At the r²SCAN+SOC level, Rh₆Cu₃SnSi₂ in Immm (remark: doubtful: it includes the strain energy of another functional's geometry) shows an energy of mixing from Rh2CuSi and Rh2CuSn in the Fm-3m structure of 10.93 meV/atom.